Computed values

monoclinic hafnium(IV) oxide [P2$_1$/c], complex formed by Ti substituting for Hf and a native O interstitial, charge -1, spin 1/2, about C1 symmetry, nucleus: Hf with 8 O at 2.06 to 2.31 Å, 2.18 Å from the atom with the most spin; HSE06 (remark: this charge is never the stable one); local spin population from Voronoi analysis: -0.013 electrons; spin-up minus spin-down s occupation in the atom's PAW sphere: -0.001 electrons; local p-channel spin population (PAW-sphere projection): -0.001 electrons; atomic d spin population ρ$_d$ (PAW sphere): -0.012 electrons